Compound  Symmetry  System  Theory  Remark  net μ$_{spin}$ per cell [μB]  Largest single-site spin moment (m$_{max}$) [μB]
FeF$_3$  I4$_1$/amd, No. 141  Zn$_{Fe}$, site fraction 1/8  r2SCAN+rVV10  doubtful: the moment doesn't fit the electron count, so bands are partly filled on this k-mesh  5.333  4.154
Sb$_2$Se$_2$Te  R$\bar{3}$m, No. 166  vanadium-for-Sb substitution, site fraction 1/14  N12-SX  -  2  1.962
Al$_7$P$_2$AsSb$_4$  R3m, No. 160  Sn$_{Sb}$ (site 1 of 4), site fraction 1/16  rev-vdW-DF2  doubtful  0.473  0.123
CaMg$_3$O$_4$  Cmmm, No. 65  Bi$_{Ca}$, site fraction 1/6  WC  -  1  0.339